DFT results

Within PET-MAD-S 1.6 (machine-learned potential), Zr3TiSe8 (P-3m1) (remark: doubtful: it includes the strain energy of another functional's geometry) is found to have an energy of mixing ΔE$_{mix}$ (reference states: TiSe$_2$ and ZrSe$_2$, both in space group P-3m1) of 16.91 meV atom⁻¹.